r2SCAN with HSE06 band edges predicts that Cl on the O site (Cl$_{\mathrm{O}}$) in Bi$_4$O$_{11}$Ta$_2$ (#2) (site 2i at 0.09 0.61 0.12, in the growth that favours it most) has a defect formation energy with E$_F$ halfway between the VBM and CBM of 1.93 eV.